r²SCAN gives a Si dangling bond (backed by three C) with Sb in place of the Si near the interface of nitrided SiO2 on the polar faces of 4H-SiC (nitrided SiO2/4H-SiC interface 1 (Si face, (0001)), 0.7 Å into the 4H-SiC) (remark: one site in one model; not checked against measurements) a passivation reaction energy (negative if exothermic) exchanging atoms with rhombohedral Sb and Si (Fermi level at mid-gap of 4H-SiC) of 0.48 eV.

r²SCAN predicts that the Sb_Si substitution at a Si dangling-bond site with two N and one O neighbours, near the Si4O5N2/Si(001) interface (depth in a-Si4O5N2 = 4.1 Å, relative to interface 1) (remark: one site in one model; not checked against measurements) has a passivation reaction energy (negative if exothermic) exchanging atoms with rhombohedral Sb and Si (Fermi level at mid-gap of Si) of 2.52 eV.